## tetragonal BTO, substitutional Pt impurity at the Ba site
r2SCAN with HSE06 band edges results
remark: the perfect host is probably unstable at 0 K; such peaks were too low in GaN
emission maximum assuming radiative electron capture by a center of charge +1: 0.92 eV

## α-cristobalite SiO2(101) with 4.9 NH2 per nm², O atom (in O2; bonded to O; accepting an H bond from N) of reacted O3 (split into H2NO (with NH2 from the slab, with no bond to the surface) and O2 (on Si)), coverage 0.61 per nm²
r2SCAN on r2SCAN+rVV10 geometries results
remark: one of several forms of this termination; the surface is metastable, as it has a lower form; other products may be lower
ground-state q_Bader(O): -0.21 e

## bulk SiGe (F-43m) in which Se substitutes for 6.25% of the Ge (N_Se = 1.5×10²¹ cm⁻³), atomically ordered alloy, neutral dopants on a regular lattice, r2SCAN cell of the dopant-free crystal, SOC off
TASK on r2SCAN geometries results
remark: not checked against measurements; its carriers are neither clearly free nor bound
theoretical ⟨E⟩ − E_v of the impurity band in the bandgap: 1.11 eV
theoretical onset of the in-gap impurity band (VBM set to zero): 0.54 eV
theoretical upper limit of the impurity-induced band of gap states above the valence band maximum (VBM): 1.30 eV
electron occupancy of the impurity band in the bandgap: 99 %
weight of the in-gap impurity states on the Se site: 14 %
contribution from the neighbours of Se to the impurity band in the band gap: 38 %

## amorphous GaZnO_x (Ga/Zn = 1/1), Ga atom (neighbours O at 1.86, 1.88 and 1.92 Å; nearest metal Zn at 2.77 Å; 1.89 Å from the defect) with the most spin in its sphere at an O vacancy holding one H (charge 0; as H on metal; the missing O was bonded to 1 Ga and 2 Zn; nearest metals Zn at 1.6 Å, Ga at 1.9 Å, Zn at 1.9 Å, Ga at 3.3 Å and Ga at 3.4 Å)
HSE06 on r2SCAN geometries results
remark: not checked against measurements; a learned potential made the glass; this method's Ga and In couplings were 30 to 70% too small in two measured radicals; the isotropic part lacks core polarization; this form is never the stable one in HSE06
isotropic hyperfine parameter for ⁶⁹Ga: 3234 MHz
principal value of A(⁶⁹Ga) with the smallest magnitude: 3160 MHz
principal ⁶⁹Ga HFCC (middle in magnitude): 3162 MHz
⁶⁹Ga HFC tensor principal value of greatest magnitude: 3381 MHz

## reaction Ru(tmm)(CO)3* + O* → Ru(CO)3* + CH2C(CH2)CH2O* on Ru(0001), tmm: trimethylenemethane
harmonic transition-state theory on RPBE//rev-vdW-DF2 results
remark: a ligand is bound by another atom than usual; DFT didn't follow the whole path
log10 of the reverse rate constant in s⁻¹ at 300 °C, per site at unit coverages: -1.6

## clean (10-10)-oriented GaN surface, O atom (in OH; bonded to H, and to Ga of the surface) of reacted H2O (split into OH (on Ga) and H (on N)), adsorption density 1.01 nm⁻²
HSE06 ΔSCF on r2SCAN+rVV10 geometries results
remark: its lab check passed, but had no case like this; other products may be lower
O 1s binding energy (referenced to the vacuum level of the adsorbate-free surface, calibrated to one measured line): 535.44 eV

## monoclinic HfO₂(-111) hydroxylated to 2.3 bridged and 2.3 terminal OH groups/nm², Br atom (bonded to Br, and to Hf of the surface) of intact adsorbed Br2, adsorption density 0.76 nm⁻²
r2SCAN ΔSCF on r2SCAN+rVV10 geometries results
remark: not checked against measurements; less sure, as electrons probably drifted into a level that the hole pulls down
Br 3d5/2 core-level shift (CLS) from Br bonded to Br in the free Br₂ molecule: -2.00 eV
final-state contribution to the Br 3d5/2 core-level shift relative to Br bonded to Br in gas-phase Br₂: -1.84 eV

## freestanding (101)-oriented tetragonal ZrO₂ (P42/nmc) thin film with a thickness of 6 cation layers, indexing cell: 3.6 × 3.6 × 5.2 Å, surfaces: bare, defects per 45 Å² cell: 2 Gd_Zr and 1 V_O, dopant position: outermost cation layer
r2SCAN+rVV10 results
remark: not checked against measurements
layer-resolved mean bond-vector change on doping, cation layer 1 from the dopant side: 0.40 Å
layer-resolved mean bond-vector change on doping, cation layer 2 from the dopant side: 0.43 Å
layer-resolved mean bond-vector change on doping, cation layer 3 from the dopant side: 0.11 Å
layer-resolved mean bond-vector change on doping, cation layer 4 from the dopant side: 0.03 Å
layer-resolved mean bond-vector change on doping, cation layer 5 from the dopant side: 0.02 Å
layer-resolved mean bond-vector change on doping, cation layer 6 from the dopant side: 0.05 Å

## cubic diamond (carbon), substitutional Se dopant, net charge +1, 1 unpaired e⁻, 1E20 defects/cc, free-carrier scattering omitted
PBEsol (partly with r2SCAN force constants) + T-matrix and Boltzmann transport results
remark: the same calculation in r2SCAN missed its lab check on dopants that give free carriers; leaves out scattering by the defect's spin or reorientation; from a small supercell, whose images affect the defect strongly
phonon thermal conductivity degradation (T = 300 K): 86 %
increase in thermal resistivity at 300 K: 2.6 m K/kW

## pristine tungsten (110) substrate, C atom (in C8H24N4Ta; bonded to 3 H and N; C-N 1.46 Å) of reacted Ta(NMe2)5 (split into C8H24N4Ta (on W) and C2H6N (on W)), adsorption density 0.88 nm⁻²
r2SCAN ΔSCF on r2SCAN+rVV10 geometries results
remark: not checked against measurements; other products may be lower
C 1s XPS chemical shift vs. C bonded to 3 H and N in gas-phase Ta[N(CH3)2]5 (adsorbate-free surface work function added): -0.18 eV

## rhombohedral ordered PbZr₀.₅Ti₀.₅O₃ (No. 160), substitutional Re impurity at the Pb site, at the 3a Wyckoff position with 9 O nearest neighbours, average distance 2.77 Å
r2SCAN meta-GGA results
remark: this charge state isn't settled
nearest-neighbor Re-O distance (charge state -1): 2.06 Å
Re displacement from the ideal lattice site, charge state -1: 1.52 Å
nearest-neighbor Re-O distance (charge state -3): 2.10 Å
Re displacement from the ideal lattice site, charge state -3: 1.56 Å

## rutile titania, substitutional vanadium impurity at the Ti site, charge -1, spin 1, about D2h symmetry, nucleus: Ti with 6 O at 1.93 to 2.00 Å, 3.57 Å from the atom with the most spin, mean of 4 alike
HSE06 hybrid DFT results
remark: hardly checked against measurements for such a metal
smallest-magnitude principal value of the ⁴⁷Ti hyperfine tensor: -0.28 MHz
intermediate-magnitude principal value of the ⁴⁷Ti hyperfine tensor: -0.28 MHz
largest-magnitude principal value of the ⁴⁷Ti hyperfine tensor: -0.77 MHz
core spin-polarisation contribution to the ⁴⁷Ti Fermi contact term: 0.16 MHz

## clean rutile GeO₂ (110) surface, ordered monolayer of the amine C8H19N (R-NH2 → RNH2*, R = octyl)
BEEF-vdW on rev-vdW-DF2 geometries results
remark: this kind of calculation missed its lab check; sensitive to the slab's thickness; at one density or more, not every molecule is bonded to the surface
optimal packing density among 2.8, 3.74 and 4.2 (lowest energy per molecule): 2.80 molecules/nm²

## H-covered Si(110) with one H adsorbed on each first-layer Si atom, recoil ejection of H from the surface, one run with a 4.133 eV kick on the outermost H atom, surface bond count 1 (H-Si), 50° from the outward normal at a random open azimuth, 1.25 nm² surface cell at 0 K
r2SCAN molecular dynamics results
potential energy gained by the system at time 3.42 fs: 1.41 eV
potential energy gained by the system at time 10.81 fs: 3.19 eV
potential energy gained by the system at time 30.18 fs: 3.49 eV
potential energy gained by the system at time 50.49 fs: 3.50 eV
potential energy gained by the system at time 79.04 fs: 3.50 eV

## reaction SiH3CH3* → CH3* + SiH3* on Ni/Si-terminated NiSi(111) precovered with 5.2 CH3 per nm², supercell area of 1.16 nm²
rev-vdW-DF2 results
remark: the barrier may be too high, as the path starts above the reactants' lowest state; the layer rearranges into a higher form than its reference, and a lower one may exist
d(C–Si) at the transition state for the bond being cleaved: 2.27 Å
modulus of the imaginary harmonic frequency of the transition structure on a rigid slab: 195 cm^-1
q_ads(TS), net Bader charge: -0.30 e
ZPE correction to the forward barrier: -0.02 eV

## a-Si₂N₂O (1.7 NH₂ nm⁻², 3.4 OH nm⁻², 3.4 NH nm⁻²), etch step (*N)(*O)2Si(OH) + H2O(g) + H2O(g) → (*O)2Si(OH)2 + *NH + H2O(g) (H2O breaking the Si-N back bond, with a second H2O as the proton's relay), Si center with bond distances of 1.62, 1.63 and 1.63 Å to O and 1.71 Å to N before reaction, 1.71 Å bond cleaved, 1.18 nm² simulation cell
HSE06-D3(BJ)//r2SCAN+rVV10 results
remark: its edge-sharing tetrahedra may be unusually reactive; one patch of a glass that a learned potential made; one site of one small amorphous model; the surface is metastable, as it has a lower form
theoretical E_g (thin slab with surface states, after the step, any gaseous product desorbed): 5.18 eV
E_HOMO − E_vac of the slab (after the step, any gaseous product desorbed): -6.21 eV
lowest unoccupied energy level of the slab relative to vacuum after the reaction step and removal of any gaseous product: -1.03 eV

## orthorhombic titanium disilicide (No. 70), vacancy-assisted Sb migration, substituting for Si, as a complex with a vacant Si site, axes ordered a < b < c
RPBE on r2SCAN geometries results
remark: not checked against measurements
E_b(solute–vacancy), with E_b > 0 for attraction: 0.50 eV

## substrate-free (100) film of beta-Ga₂O₃ (C2/m) made up of 6 cationic layers, indexed on a 12.2 × 3.0 × 5.8 Å cell, 2×1 cell, bare, doped with 1 Mg for Ga and 1 interstitial H per 35 Å² cell, dopants in the second cation layer
r2SCAN on r2SCAN+rVV10 geometries results
remark: not checked against measurements
solution energy (taking up rock-salt MgO and H2O and giving off β-Ga2O3): -0.117 eV per Mg
doping-induced shift of the dopant-side vacuum level relative to the far-side vacuum level: 0.10 eV

## solid Ga(iPr-guan)2Cl, hypothetical P21/c molecular crystal with 4 formula units in the primitive cell, packing taken from the Al analog
rev-vdW-DF2 results
average Ga–Cl bond length: 2.269 Å
average Ga–N bond length: 2.042 Å
closest approach of chlorine and hydrogen atoms in different molecules: 2.55 Å
minimum intermolecular H–H distance: 2.17 Å
closest approach of carbon and hydrogen atoms in different molecules: 2.81 Å
closest approach of gallium and carbon atoms in different molecules: 4.30 Å

## isolated Co adatom at the A step of stepped Zr(0001) (square microfacet)
transition-state theory on r2SCAN+rVV10 with PBEsol's prefactor results
remark: this method missed its lab check on barriers; functionals disagree on its spin; the slab's magnetism may be an artefact; the prefactor is assumed, and may be tenfold off
k_ex,down per path (T = 25 °C): 4.1e+08 s⁻¹
k_ex,down per path (T = 100 °C): 2.5e+09 s⁻¹
k_ex,down per path (T = 250 °C): 2e+10 s⁻¹
k_ex,down per path (T = 400 °C): 6.2e+10 s⁻¹

## amorphous oxide with a metal composition of In:Ga:Zn = 3:2:1, O atom (bonded to 2 In and 1 Ga; 3.76 Å from the defect) at interstitial H (charge -1; as H on metal; nearest metals Ga at 1.7 Å, Ga at 1.9 Å, Ga at 2.8 Å, Ga at 2.9 Å and In at 3.3 Å)
r2SCAN meta-GGA results
remark: not checked against measurements; a learned potential made the glass; usually not the lowest form at this charge; without the cell's charged background, about 0.2 eV higher per unit of positive charge; with the core hole its sign may differ
O 1s binding energy shift without final-state effects, relative to the O average in the defect-free film: -0.01 eV
change in the atom's initial-state O 1s binding energy on introducing the defect: -0.03 eV

## H₂F₃⁻-induced splitting of the Si–N bond of the water-solvated silicon nitride cluster Si(NH₂)₂(OH)-N(SiH₃)₂, 3 additional explicit water molecules, 1 M etchant, associative mechanism
ωB97M-V/SMD//B3LYP-D4 results
remark: this method missed its lab check; the vibrations don't confirm a saddle
free energy of the Si–F bond-forming transition state TS3 relative to the isolated reactants at 25 °C: -27.2 kJ/mol

## zinc-blende Si₀.₅Ge₀.₅, vacancy on the Si sublattice complexed with a substitutional Sn impurity at the Ge site, an ordered alloy, charge 0, spin 1, about C3v symmetry, nucleus: Si with 4 Ge at 2.40 Å, 6.09 Å from the atom with the most spin, mean of 6 alike
PBEsol on HSE06 geometries results
remark: the ground state is unsure; probably depends on the cell's size; the isotropic part lacks core polarization
²⁹Si isotropic hyperfine coupling constant: -2.76 MHz
axial component b of the ²⁹Si hyperfine tensor (A∥ = a + 2b): -0.82 MHz

## amorphous In-Ga-Zn oxide (In:Ga:Zn = 2:1:2), O atom (bonded to 1 Ga and 3 Zn; 2.81 Å from the defect) at an O vacancy holding one H (charge +1; as H on metal; the missing O was bonded to 1 In, 1 Ga and 1 Zn; nearest metals Ga at 1.9 Å, Zn at 2.2 Å, Zn at 2.7 Å, In at 3.0 Å and Ga at 3.7 Å)
HSE06 on r2SCAN geometries results
remark: such values missed their lab check; a learned potential made the glass
¹⁷O quadrupolar coupling constant C_Q: 4.26 MHz

## N on Si's site with added H near the interface of Si4O5N2 on Si(001), 2.1 Å into the Si from interface 1
HSE06 hybrid DFT results
remark: one site in one model; the passivant doesn't stay bonded at the defect
total spin moment in charge state 0: 0.00 Bohr magnetons

## first activated complex in the rupture of the Si-O bond of the SiO₂ model cluster Si(OSiH₃)(OH)₂-OH by the combined action of H₃PO₄ and H₃O⁺ in aqueous medium, 3 further explicit waters, etchant at 1 mol/L, its parts already together, associative path; at this point: Si-O forms and 2 H transfers
B3LYP-D4/C-PCM results
interatomic distance r(Si-O) for the bond to the departing group: 1.676 Å
imaginary-mode frequency ν_i (magnitude): 104 cm^-1
d(Si–O) of the forming bond: 2.157 Å
bond angle between the attacking and departing groups: 83 degrees

## grain boundary diffusion of F in bcc Mo along the Σ5(210)[001] symmetric tilt boundary
RPBE results
remark: the same calculation in r2SCAN missed its lab check
interstitial F migration energy along [001]: 0.43 eV
interstitial F migration energy along [1-20]: 1.67 eV

## hydroxylated α-Al₂O₃(1-102) surface with 4.1 terminal and 4.1 bridging OH groups per nm², band of the symmetric C-H stretch of CH3 bonded to Si (3 modes per cell) at the reacting site after the step O-H* + SiMe3(NMe2) → O-SiMe3* + HNMe2, 1.2 nm² surface cell
DFT (PBEsol) results
remark: not checked against measurements; the product may have lower forms; rough, from few k-points
infrared intensity per cell, sum of the two in-plane polarizations: 33 km/mol

## amorphous oxide with a metal composition of In:Ga:Zn = 2:1:3, Zn atom (bonded to 4 O at 1.89 to 2.05 Å), defect-free, melt-quenched sample 5
r2SCAN meta-GGA results
remark: such values missed their lab check; a learned potential made the glass
⁶⁷Zn quadrupole coupling constant (C_Q): 21.0 MHz
quadrupole asymmetry parameter η: 0.28

## reaction Ru(tmm)(CO)3* → Ru(CH2C(CH)CH2)(CO)3* + H* on Al-terminated RuAl(100) precovered with 5.0 C2H5 per nm², 1.61 nm² cell, tmm: trimethylenemethane
harmonic transition-state theory on RPBE//rev-vdW-DF2 results
remark: may be too fast, as any rise to the separated fragments isn't counted
log10 of the reactive sticking probability at 300 °C, assuming no blocking by the layer: -46.3

## amorphous InGaO_x (In/Ga = 1/2), O atom (bonded to 3 Ga; 3.43 Å from the defect) at an O vacancy holding one H (charge +1; as H on metal; the missing O was bonded to 3 Ga; nearest metals Ga at 1.6 Å, Ga at 2.8 Å, Ga at 2.9 Å, In at 3.1 Å and Ga at 3.5 Å)
r2SCAN meta-GGA results
remark: such values missed their lab check; a learned potential made the glass
¹⁷O quadrupolar coupling constant C_Q: 5.38 MHz
quadrupole asymmetry parameter η: 0.36

## Ge(100)-(2×1):H,OH with one of each on every dimer and all OH along the same edge of the row, O atom (in C5H2F6O2; bonded to C, and to Ge of the surface; accepting an H bond from O) of reacted hexafluoroacetylacetone (enol) (turned into C5H3F6O3 (with OH from the slab, on Ge)), adsorption density 0.78 nm⁻²
HSE06 ΔSCF on r2SCAN+rVV10 geometries results
remark: its lab check passed, but had no case like this; other products may be lower
O 1s binding energy (referenced to the vacuum level of the adsorbate-free surface, calibrated to one measured line): 536.35 eV